| formula | space group | case | functional | remark | result |
|---|---|---|---|---|---|
| hydroxylated wurtzite ZnO(0001) surface with 5.6 OH per nm² in bridge sites | - | Si atom (bonded to 4 F, and to O of the surface) of intact adsorbed SiF4, adsorbed at an areal density of 0.92/nm² | HSE06 ΔSCF on r2SCAN+rVV10 geometries | not checked against measurements; the slab has an unscreened polarization field; a bond of the surface opens | ΔEB(Si 2p3/2) relative to Si bound to 4 F in SiF₄(g) -4.65 eV |
| clean amorphous Al₂O₃ surface | - | recoil ejection of O from the surface, T = 0 K, cell area A = 1.11 nm², E_recoil = 12.44 eV, outward and ⊥ surface, O bound to 3 substrate Al atoms, height −0.71 Å relative to the topmost atom, single trajectory | r2SCAN molecular dynamics | a learned potential made the glass | ΔE_pot at 4.48 fs 1.37 eV; ΔE_pot at 9.44 fs 4.12 eV; ΔE_pot at 14.34 fs 6.17 eV; ΔE_pot at 21.62 fs 7.67 eV; ΔE_pot at 30.29 fs 8.41 eV; ΔE_pot at 40.03 fs 9.19 eV |
| 2H-WSe₂ | - | Cl(Se)-O(Se) associate, 2H polytype, at the measured lattice, charge 0, Cs symmetry, local vibrational mode: the 2nd highest of 4 | r2SCAN | - | harmonic ¹⁶O → ¹⁸O isotope shift for the defect O atom -27.4 cm⁻¹ |
| non-crystalline WO₃ | - | reaction W-O + H2S → W-SH + H-O of one molecule with one W-O bond, at one 1.7 Å bond picked for a low transition state, with the attacked W bonded to 4 O, and the leaving O to 1 W, with the molecule beside it, before it reacts | r2SCAN+rVV10 | a learned potential made the glass; other bonds change too; its cells are open ones, with large voids | Bader effective charge of the W being attacked 2.91 e; atoms-in-molecules (AIM) net charge of the leaving oxygen -0.83 e; net atomic charge of the molecule's S from Bader analysis 0.12 e; Bader charge q(H) of the transferred atom 0.02 e |
| gas-phase dissociative ionization e⁻ + Hf(NMe2)2(NEtMe) → Hf(NMe2)(NEtMe) + NMe2⁺ (rearranged) + 2 e⁻ | - | - | B2GP-PLYP-D3(BJ)//ωB97X-D3(BJ) | not checked against measurements | Eth (thermochemical, 0 K) 9.59 eV |
| bond-breaking step CH₃CH₂OH* → CH₃CH₂O* + hydrogen adatom on molybdenum (110) with a preadsorbed (CH₃)₃CN density of 2.9 nm⁻² | - | lateral cell area: 1.75 nm² | rev-vdW-DF2 | this method missed its lab check on clean surfaces' barriers; any barrier to entering the layer is left out | transition-state level on the energy profile, with the gas-phase reactant as zero -0.25 eV |
| layered hexagonal AlN alloyed with Y (8.33% of the cation sublattice), flat layers imposed | - | -2% biaxial strain relative to the wurtzite phase's (0001) plane, one Al₄₄Y₄N₄₈ SQS cell | LDA | not checked against measurements | a-axis lattice parameter 3.086 angstrom; c lattice parameter 4.579 angstrom |
| added chlorine atom in amorphous Ti₃₇Al₂₇C₃₆ | - | in one cell, at the highest saddle of the easiest endless path, with nearby atoms Al 2.22, Al 2.26, Ti 2.35, Al 2.54 Å away, without zero-point energy | PBEsol on rescaled r2SCAN geometries | not checked against measurements; the glass itself settled at a site, which makes this unsure; a most stable site has a host atom moved to another place, and a lower one may have been missed; for H in metallic glasses such barriers are mostly above the measured ones; a learned potential made the glass | Ea,diff 2.79 eV |
| GaMe3 adsorbed on bare Au(111) | - | coverage 0.86 per nm², reacted: split into GaC2H6 (on Au) and CH3 (on Au), 1 Ga-C bond opened | r2SCAN+rVV10 | this method missed its lab check; the real surface's reconstruction is left out; other products may be lower | adsorption energy of the reacted state relative to the gas-phase molecule (negative if exothermic) -0.89 eV |
| ZrN | Fm-3m | in tension along [111], other stresses relaxed | r2SCAN | - | ε_trans along [11̄0] at ε_axial = +15% -3.2 %; ε_trans along [11̄0] at ε_axial = +17.5% -3.5 % |
| gaseous ZrH(iPr)3⁺ | - | doublet, rearranged, cation of: hydridotriisopropylzirconium | ωB97X-D3(BJ) | - | zero-point vibrational energy (ZPVE) 7.719 eV |
| C-type Y₂O₃ | - | V(O)-V(Y) associate, charge 0, spin 1/2, on the Y site with 6 O at a mean 2.28 Å, about C1 symmetry, nucleus: O with 3 Y at 2.28 to 2.39 Å, with the most spin | PBEsol on HSE06 geometries | this charge is never the stable one | a_iso(¹⁷O) -21.0 MHz; A_dip(¹⁷O) (A∥ = A_iso + 2A_dip) -89.9 MHz; CQ(¹⁷O) -10.1 MHz; spin density integrated over the atom's Voronoi cell 0.630 electrons |
| rs-GaN with 6.25 cation% Mg and 2.08 cation% Mo | - | stress-free, Ga₄₄Mg₃MoN₄₈ SQS supercell, one configuration | HSE06 on r2SCAN+rVV10 geometries | this method missed its lab check | calculated bandgap energy (counting any defect levels) 2.08 eV |
| amorphous In-Zn oxide (In:Zn = 2:1) | - | O atom (neighbours Zn at 1.96 Å (which has 4 O), Zn at 2.00 Å (5 O), In at 2.14 Å (4 O), In at 2.42 Å (6 O)), defect-free, quenched sample 7, 1 eV broadening, energy scale calibrated to ZnO's measured peak | LAK with a full core hole on r2SCAN geometries | such values missed their lab check; a learned potential made the glass | onset energy of the oxygen K-edge NEXAFS spectrum at the 0.25 Mb level 531.42 eV; E_centroid (O K-edge XAS, 528–548 eV) 538.17 eV; O K-edge NEXAFS peak position (1st of 3) 534.0 eV; O K-edge absorption peak energy (2nd of 3 peaks) 537.9 eV; position of the 3rd of 3 oxygen K-edge X-ray absorption peaks 540.3 eV |
| non-crystalline Ga-Zn oxide of metal composition Ga:Zn = 2:1 | - | Ga atom (bonded to 4 O; 2.51 Å from the defect) at interstitial H (charge -1; as H on metal; nearest metals Ga at 1.5 Å, Ga at 2.5 Å, Ga at 2.8 Å, Ga at 3.0 Å and Ga at 3.1 Å) | LAK on r2SCAN geometries | such values missed their lab check; a learned potential made the glass; usually not the lowest form at this charge | ⁷¹Ga C_Q -7.4 MHz |
| *CHCCHCC → *CHCC + *CHC on the Al-terminated (100) facet of NiAl | - | - | RPBE//rev-vdW-DF2 | not checked against measurements | energy change of the surface reaction, each species adsorbed on its own 0.13 eV |
| cubic In₂O₃ (space group Ia-3) in which Se replaces 3.12% of the In atoms (9.5×10²⁰ cm⁻³) | - | neutral dopant in a periodic supercell, site coordinated by 6 O, undoped r2SCAN lattice parameters, site symmetry 1, without SOC | TASK on r2SCAN geometries | not checked against measurements; another form is close in energy, and other methods may prefer it | height of the Fermi level above the conduction band bottom for rigid-band doping of the pure crystal to the same free-electron density 1.110 eV; density of states at EF with the host bands unperturbed and EF shifted to give the same electron concentration 1.6e+21 per eV per cm³ |
| gas-phase reaction between CrO₂Cl₂ and HI yielding the addition product CrO(OH)Cl₂I | - | - | ωB97X-D3(BJ) | hybrids probably favor this open-shell state too much | ΔSr(T = 298 K, P = 1 bar) -121.0 J/(mol K); zero-point energy correction to the reaction enthalpy 13.7 kJ mol⁻¹ |
| P on Si's site with added H near the interface of Si3N4 on Si(001) | - | 9.3 Å into the Si from interface 1 | r2SCAN | one site in one model; the passivant doesn't stay bonded at the defect; its depth differs with its charge; not checked against measurements | Eb (relative to H_i at 8.5 Å depth in Si, EF = EV + Eg/2 of Si, positive if bound) 0.19 eV; E_bind w.r.t. interstitial H lying 8.5 Å into the Si (εF = E_CBM of Si, positive if exothermic) 0.66 eV |
| GaN | - | B(Ga)-Sc(Ga) associate, charge 0, Cs symmetry, local vibrational mode: the highest of 6 | RPBE at r2SCAN's lattice | - | harmonic wavenumber ν̃ 791 cm⁻¹ |
| an O vacancy with added N near the interface of Al2O3 on Al0.25Ga0.75N(0001) | - | 0.8 Å into the amorphous Al2O3 from interface 1, the Ga face, (0001), of Al0.25Ga0.75N against Al2O3 | r2SCAN | one site in one model; not checked against measurements | binding energy of N relative to a free N atom (positive if bound), charge state +1 before and after binding 4.08 eV; binding energy of N relative to a free N atom (positive if bound), charge state 0 before and after binding 5.21 eV; energy cost of removing the bound N as a free atom with EF at the conduction band edge of Al₀.₂₅Ga₀.₇₅N 6.21 eV |
| 2-cation-layer free-standing (001) slab of α-PbO₂-structured SnO₂ (Pbcn) | - | hkl relative to a 4.7 Å × 5.7 Å × 5.2 Å cell, unpassivated | one-shot HSE06 on r2SCAN+rVV10 orbitals and geometries | not checked against measurements | bulk energy difference ΔE (parent crystal minus P42/mnm rutile) 59.5 meV per cation |
| bare W(110) slab | - | C atom (bonded to 3 H and C) of intact adsorbed Si(nPr)Cl3, adsorbed at an areal density of 0.88/nm² | r2SCAN ΔSCF on r2SCAN+rVV10 geometries | its lab check passed, but had no case like this; at best metastable, as a reacted form is lower | C 1s binding energy (referenced to the Fermi level, calibrated to one measured line) 284.75 eV |
| cleavage of hydrogen from surface-bound CH₂C(CH)CH₂, with CH₂C(C)CH₂ and H both staying adsorbed, on Ni₂Al₃(101̄1) terminated by aluminum | - | - | harmonic transition-state theory on optB88-vdW//rev-vdW-DF2 | the same calculation in rev-vdW-DF2 missed its lab check on barriers | log10 of the forward rate coefficient in s⁻¹ at 200 °C -3.2; log10 of the forward rate coefficient in s⁻¹ at 300 °C -0.3; log10 of the forward rate coefficient in s⁻¹ at 400 °C 1.8; log10 of the reverse rate constant in s⁻¹ at 300 °C, per site at unit coverages -0.5 |